Simulation summary

[r²SCAN] Co₂Fe₅S₈ (cobalt iron sulfide) in P4̄2m, tetragonal: maximum magnetic moment on an individual atom = 3.39 μB, saturation magnetization = 0.16 T, unsigned degree of spin polarisation at E_F = 96 %, min(E_non-FM) − E_FM = -278 meV per magnetic atom
[r²SCAN] MoNCl in Pmmn, orthorhombic: maximum magnetic moment on an individual atom = 0.52 μB, saturation magnetization = 0.00 T, unsigned degree of spin polarisation at E_F = 0.00 %, min(E_non-FM) − E_FM = -54 meV per magnetic atom
[r²SCAN+U] K2Cu3(SeO3)4 in P-1 (remark: the magnetic order is undecided): maximum magnetic moment on an individual atom = 0.70 μB, saturation magnetization = 0.03 T, min(E_non-FM) − E_FM = -7 meV per magnetic atom
[r²SCAN+U] cesium ferrate (Cs₂FeO₄) in Pnma, orthorhombic (remark: the magnetic order is undecided): maximum magnetic moment on an individual atom = 1.43 μB, saturation magnetization = 0.16 T, min(E_non-FM) − E_FM = 0.0 meV per magnetic atom
[r²SCAN] Li₃Mn₅Ni₅Ge₅ (lithium manganese nickel germanide) in C2, monoclinic: maximum magnetic moment on an individual atom = 3.67 μB, saturation magnetization = 0.93 T, unsigned degree of spin polarisation at E_F = 34 %, min(E_non-FM) − E_FM = 125 meV per magnetic atom
[GGA-PBEsol] lanthanum monotelluride (LaTe) in P6̄m2, hexagonal: maximum magnetic moment on an individual atom = 0.19 μB, saturation magnetization = 0.09 T, unsigned degree of spin polarisation at E_F = 36 %, min(E_non-FM) − E_FM = 6 meV per magnetic atom
[r²SCAN] TiMn₃B₄ (titanium manganese boride) in Pm, monoclinic (remark: the magnetic order is undecided): maximum magnetic moment on an individual atom = 2.57 μB, saturation magnetization = 0.00 T, unsigned degree of spin polarisation at E_F = 0.00 %, min(E_non-FM) − E_FM = -1 meV per magnetic atom
[r²SCAN] Mg₂Ni intermetallic in Cmcm, orthorhombic (remark: the magnetic order is undecided): maximum magnetic moment on an individual atom = 0.30 μB, saturation magnetization = 0.06 T, unsigned degree of spin polarisation at E_F = 5 %, min(E_non-FM) − E_FM = 0.5 meV per magnetic atom